Simulation summary

compound	space group	theory	surface energy γ (RPA) [J/m²]
ZnBeSi2N4	I-4	RPA on RPBE's orbitals, for r²SCAN's lowest face	2.52
P-Ti3AlC	-	RPA on RPBE's orbitals, for r²SCAN's lowest face	2.17
B3 magnesium telluride	-	RPA on RPBE's orbitals, for r²SCAN+rVV10's lowest face	0.44
B2 OsAl	-	RPA on RPBE's orbitals, for r²SCAN+rVV10's lowest face	2.81
TiAuAl2	P4/mmm, no. 123	RPA on RPBE's orbitals, for r²SCAN+rVV10's lowest face	1.75
Sr2(O2)F2	C2/m, no. 12	RPA on RPBE's orbitals, for r²SCAN+rVV10's lowest face	0.49
ZrGaAl2	I4/mmm, no. 139	RPA on RPBE's orbitals, for r²SCAN's lowest face	1.64
ScTaC2	R-3m, no. 166	RPA on RPBE's orbitals, for r²SCAN+rVV10's lowest face	1.87
Hf3TaAl2C2	P3m1, no. 156	RPA on RPBE's orbitals, for r²SCAN+rVV10's lowest face	2.12
dipalladium silicide (Pd2Si)	I4/mmm, no. 139	RPA on RPBE's orbitals, for r²SCAN's lowest face	1.29
VCr	Pm-3m	RPA on RPBE's orbitals, for PBEsol's lowest face	3.14
Ca2ScPt7As3	I-4m2, no. 119	RPA on RPBE's orbitals, for r²SCAN+rVV10's lowest face	1.22
La2PdAl4Ge2	I4/mmm	RPA on RPBE's orbitals, for r²SCAN's lowest face	1.07
CaAg2Al3	P6/mmm, no. 191	RPA on RPBE's orbitals, for r²SCAN's lowest face	1.11
CsCl-type PdAl	-	RPA on RPBE's orbitals, for r²SCAN's lowest face	1.52
Na4OBr2	I4/mmm, no. 139	RPA on RPBE's orbitals, for r²SCAN+rVV10's lowest face	0.20